Simulation summary

ordered Ba0.5Sr0.5La2O4 (space group Pmc21) | r2SCAN meta-GGA | formation energy -3.43 eV per atom
Zr3TeCl7 (space group P3m1) | r²SCAN+rVV10 | formation energy -1.96 eV per atom
Cu2Y2Zn (space group Immm) | r²SCAN+rVV10 | formation energy -0.28 eV per atom
FePd4 (space group I4/m) | r2SCAN meta-GGA | formation energy -0.12 eV per atom
AsSc4Se4 (space group I4/m) | r2SCAN meta-GGA | formation energy -1.81 eV per atom
CaFeLaMnO6 (space group Pc) | r²SCAN+U | formation energy -2.72 eV per atom
BHf4N3 (space group Pm-3m) | r2SCAN meta-GGA | formation energy -1.69 eV per atom
Ag2Te3Zr (space group C2/m) | r²SCAN+rVV10 | formation energy -0.56 eV per atom
B2 MnZn | OFR2 | formation energy 0.02 eV per atom
NaTb3Se4 (space group Pm-3m) | r²SCAN+rVV10 | formation energy -2.04 eV per atom
YBiS3 (space group P21/m) | r²SCAN+rVV10 | formation energy -1.38 eV per atom
IrRe5Ti6 (space group Immm) | r2SCAN meta-GGA | formation energy -0.58 eV per atom
MnGa2O4 (space group Fd-3m) | HSE06 hybrid DFT | formation energy -1.99 eV per atom
As3Sc4Se (space group Cmmm) | r²SCAN+rVV10 | formation energy -1.72 eV per atom
Na2BaGeO4 (space group P213) | HSE06 hybrid DFT | formation energy -2.00 eV per atom
CaCo4CsP4 (space group P4/mmm) | r2SCAN meta-GGA | formation energy -0.69 eV per atom
K2Se4SnZn (space group I-42m) | HSE06 hybrid DFT | formation energy -0.95 eV per atom
CaNbO4 (space group P-1) | r²SCAN+rVV10 | formation energy -2.92 eV per atom
In2Rb3Sb3 (space group Cmcm) | r²SCAN+rVV10 | formation energy -0.50 eV per atom
CoLuSn (space group Pnma) | r²SCAN+rVV10 | formation energy -0.48 eV per atom
F6ZnZr (space group R-3) | r2SCAN meta-GGA | formation energy -3.48 eV per atom
Lu2MnO6Zr (space group P21/c) | r²SCAN+U | formation energy -3.46 eV per atom
In4GeSe4 (space group Pa-3) | HSE06+D3 | formation energy -0.53 eV per atom
VSe5 (space group P-1) | r²SCAN+rVV10 | formation energy -0.31 eV per atom
Sb4As2Se3 (space group P-3m1) | HSE06+D3 | formation energy -0.10 eV per atom
Ba2BiInS5 (space group Cmc21) | HSE06 hybrid DFT | formation energy -1.39 eV per atom
GeMn8 (space group Fmmm) | r2SCAN meta-GGA | formation energy -0.04 eV per atom
Os2Si3 (space group P-4c2) | r²SCAN+rVV10 | formation energy -0.41 eV per atom [expt.: Os2Si3 (Pbcn): formation enthalpy -49.5 kcal/mol (298 K)]
monoclinic NbO4Pr | r2SCAN meta-GGA | formation energy -3.38 eV per atom
BaIn2 (space group Imma) | r2SCAN meta-GGA | formation energy -0.66 eV per atom
Ag2Ba2Se3 (space group R-3m) | r²SCAN+rVV10 | formation energy -1.41 eV per atom
ordered TiGe0.5Si1.5 (space group C2221) | DFT-LDA | formation energy -0.61 eV per atom